DFT results

NiIr3 (space group No. 139) | optPBE-vdW | near-Fermi-level density of states (DOS, window half-width ≈ 0.2 eV): 1.289 states/eV per atom | average band velocity magnitude at EF: 3.596 10⁵ m/s
Zn2CdMg3Te3S3 (space group No. 6) | DD-r2SCANH | theoretical VBM–CBM gap: 2.25 eV
SO3 (space group P21/c), H substituting for O (site 1 of 3), 1 in 24 | LMBJ | net spin magnetic moment per cell: 1 Bohr magnetons | largest single-site spin moment (m_max): 0.248 Bohr magnetons
SnTi2 (space group No. 63) | MS-PBEl | near-Fermi-level density of states (DOS, window half-width ≈ 0.4 eV): 1.055 states/eV per atom